Simulation summary

We ran hybrid DFT (HSE06) on Si substituting for Sb (site 1 of 3) in Ga7P4Sb3 (Cm) (1 in 9) and found that its computed gap between filled and empty levels is 0.000 eV.
When a thin film exposing the (001) face of TiPSe (thickness t ≈ 12 Å (ordered-cell indices)) is calculated with DFT (PBEsol), the work function is 5.02 eV.
When the Sn(As) defect (site 2 of 2) in Ca8As5S (I-4, #82) (on 1 of 10 sublattice sites) is calculated with r2SCAN+SOC, the density of states within about 0.4 eV of the Fermi level is 0.120 states/eV per atom.
We ran r2SCAN+SOC on the Sn(Zn) defect in wurtz-stannite Cu2ZnSiS4 (on 1 of 4 sublattice sites) (remark: doubtful: it includes the strain energy of another functional's geometry) and found that its substitution energy is 2.00 eV.
When Ta3Cu2 (I4/mmm, #139) is calculated with DFT (r2SCAN), the density of states within about 0.4 eV of the Fermi level is 0.528 states/eV per atom.
We ran hybrid DFT (HSE06) on a (001)-oriented surface of BaIrP (Cmce, #64) (11.5 Å slab) (remark: doubtful: it includes the strain energy of another functional's geometry) and found that its surface energy is 1.45 J/m2.
When Hf4Zr2CN5 (C2/m, #12) is calculated with DFT (r2SCAN), the formation energy is -1.82 eV/atom.
When the V(Sr)× defect in SrMg2InGe (I4mm, #107) (25-site supercell) is calculated with r2SCAN+rVV10, the density of states within about 0.4 eV of the Fermi level is 0.252 states/eV per atom.
We ran TASK on the (100) surface of Al3PAs2 (Cmc21) (11.9 Å film) and found that its electron affinity is 3.34 eV.
We ran DFT (r2SCAN) on the C(N) defect in Ga2NP (P-4m2, #115) (on 1 of 8 sublattice sites) and found that its lattice constant a is 3.520 Å, its lattice constant c is 9.946 Å, its mean distance from the doped site to its 4 nearest neighbours is 2.003 Å and its change in volume per atom is 0.237 %.
We ran r2SCAN+SOC on Ag8CuSn2 (C2/m) and found that its density of states within about 0.4 eV of the Fermi level is 0.270 states/eV per atom.
When the N(O) defect (next to 1 Bi) in KBa2BiO5 (Immm, #71) (on 1 of 20 sublattice sites) is calculated with hybrid DFT (HSE06), the computed widest gap near the Fermi level is 2.568 eV, the computed gap between filled and empty levels is 2.568 eV, the net spin moment of the cell is 1 μB and the largest spin moment on one atom is 0.780 μB.
We ran PBEsol+DMFT on the Cd(Li) defect (site 2 of 2) in Li6CoO4 (P4_2/nmc, #137) (on 1 of 24 sublattice sites) and found that its largest lasting moment of a d shell in the paramagnet is 2.854 μB and its largest instantaneous moment of a d shell is 2.881 μB.
When YGaI4 (C2/m, #12) is calculated with rVV10, the hole mass (harmonic mean over directions) is 0.500 m_e, the shear modulus (Hill average) is 8.15 GPa, the Young's modulus (Hill average) is 20.75 GPa and the Poisson's ratio (Hill average) is 0.273.
We ran hybrid DFT (HSE06) on perovskite YbCrO3 and found that its computed widest gap near the Fermi level is 3.609 eV, its computed gap between filled and empty levels is 3.609 eV and its largest spin moment on one atom is 2.415 μB. As measured, it has an ordered moment of 2.8 μB (for Cr, 4.2 K).
When Ir2In5 (C2/c, #15) is calculated with PET-OMAD-S (machine-learned potential) (remark: without LO-TO splitting), the highest zone-center phonon is 222 cm-1.
When the (100) surface of Mg2ScZn (I4/mmm) (9.0 Å film) is calculated with DFT-LDA (remark: doubtful: it includes the strain energy of another functional's geometry), the surface energy is 1.18 J/m2.
We ran DFT (r2SCAN) on the (100) surface of YPt5Al2 (I4/mmm) (6.1 Å film) and found that its surface energy is 1.81 J/m2.
We ran rVV10 on a sheet of ScTeI (P3m1) (1 layer) (remark: doubtful) and found that its ionization potential is 5.22 eV.
When a (010)-oriented surface of TaAu5 (Amm2, #38) (8.4 Å slab) is calculated with hybrid DFT (HSE06) (remark: doubtful: it includes the strain energy of another functional's geometry), the surface energy is 1.15 J/m2.
We ran DFT (r2SCAN) on a (110)-oriented surface of Zr2RuZn (P4/mmm, #123) (6.9 Å slab) and found that its mean distance to the nearest neighbour is 2.762 Å, its distance between the film's outermost nuclei is 4.671 Å and its shortest distance between two atoms is 2.668 Å.
We ran DFT-LDA on CsAsH (C2/m, #12) (remark: doubtful: it includes the strain energy of another functional's geometry) and found that its formation energy is -0.34 eV/atom.
When the As(N) defect (6-fold site) in Sr2BN2F (Pnma, #62) (on 1 of 16 sublattice sites) is calculated with r2SCANh, the computed widest gap near the Fermi level is 3.382 eV and the computed gap between filled and empty levels is 3.382 eV.
When a (110)-oriented surface of quaternary Heusler TiFeCoSn (8.5 Å slab) is calculated with DFT (r2SCAN) (remark: doubtful), the density of states within about 0.2 eV of the Fermi level is 0.584 states/eV per atom, the spin polarisation near the Fermi level is -3.62 % and the largest spin moment on one atom is 2.931 μB.